{"formula": "W3Ru", "sg": "Pm-3n", "xc": "WC", "density of electronic states g(E) within roughly 0.2 eV on either side of the Fermi level [states/eV per atom]": 1.063}
{"formula": "YHfInGa", "sg": "F-43m", "xc": "rev-vdW-DF2", "density of electronic states g(E) within roughly 0.2 eV on either side of the Fermi level [states/eV per atom]": 0.986, "mean magnitude of the group velocity on the Fermi surface [10⁵ m/s]": 3.627}
{"formula": "V6CuNi", "sg": "Pm-3", "xc": "DFT-LDA", "density of electronic states g(E) within roughly 0.2 eV on either side of the Fermi level [states/eV per atom]": 1.514}
{"formula": "Ti2NbSi2", "sg": "P4/mbm", "case": "+3% uniaxial strain along [110], other dimensions held", "xc": "HSE06 hybrid DFT", "density of electronic states g(E) within roughly 0.2 eV on either side of the Fermi level [states/eV per atom]": 0.347, "ΔE vs. the undeformed cell [meV atom⁻¹]": 14.42, "uniaxial stress (+ tensile, − compressive) [GPa]": 9.785}
{"formula": "Li3Pb", "sg": "Fm-3m", "case": "at 3 GPa", "xc": "BEEF-vdW", "density of electronic states g(E) within roughly 0.2 eV on either side of the Fermi level [states/eV per atom]": 0.298, "mean magnitude of the group velocity on the Fermi surface [10⁵ m/s]": 8.836}
{"formula": "SnGe", "sg": "R-3m", "case": "+1% biaxial strain in the (0001) plane", "xc": "HSE06 hybrid DFT", "density of electronic states g(E) within roughly 0.2 eV on either side of the Fermi level [states/eV per atom]": 0.091}
{"formula": "NaRhF6", "sg": "R-3", "xc": "DFT (PBEsol)", "density of electronic states g(E) within roughly 0.2 eV on either side of the Fermi level [states/eV per atom]": 0.770, "spin polarisation in the vicinity of the Fermi level [%]": -99.92, "maximum atom-resolved spin moment [μB]": 1.018}
{"formula": "LaAgTe", "sg": "P4/nmm", "case": "+1.5% uniaxial strain along [100], other dimensions held", "xc": "DFT (PBEsol)", "density of electronic states g(E) within roughly 0.2 eV on either side of the Fermi level [states/eV per atom]": 0.259, "ΔE vs. the undeformed cell [meV atom⁻¹]": 1.519, "uniaxial stress (+ tensile, − compressive) [GPa]": 1.149}